HSE06 ΔSCF on r2SCAN+rVV10 geometries predicts that a C atom (bonded to 2 F and C) of intact adsorbed hexafluorobutadiene on bare (0001)-oriented β-Si3N4 surface (adsorption density 0.67 nm⁻²) (remark: its lab check passed, but had no case like this; the surface is metastable, as it has a lower form; at best metastable, as a reacted form is lower; less sure, as electrons probably drifted into a level that the hole pulls down) has a core-level C 1s binding energy (from the vacuum level of the adsorbate-free surface, calibrated to one measured line) of 296.63 eV.

r2SCAN ΔSCF on r2SCAN+rVV10 geometries gives a C atom (in C8H20N2Si; bonded to N and 3 C; C-N 1.49 Å, C-C 1.53 Å) of reacted SiH2(NHtBu)2 (split into C8H20N2Si (on Ir) and 2 × H (on Ir)) on bare (111)-oriented iridium surface (adsorption density 0.63 nm⁻²) (remark: its lab check passed, but had no case like this; other products may be lower; a charge-transfer final state, so the main line may lie higher) a core-level C 1s binding energy (from the Fermi level, calibrated to one measured line) of 285.70 eV.